DFT results

We ran r2SCAN+D3(BJ)-ATM on Na$_2$CdSnTe$_4$ (I$\bar{4}$) (remark: doubtful: it includes the strain energy of another functional's geometry) and found that its formation energy is -0.63 eV/atom.

We ran r2SCAN on Mg$_2$AgGaSe$_4$ (I$\bar{4}$2m) and found that its electron effective mass is 0.17 m_e.